At the ωB97M-V//r²SCAN+rVV10 level, atomic Br adsorbed on a free monolayer of MoS2 (coverage 0.72 per nm²) (remark: not checked against measurements) shows a binding energy to the surface (negative if bound) of -0.35 eV and an E_ads (vs. ½ Br2) of 0.67 eV.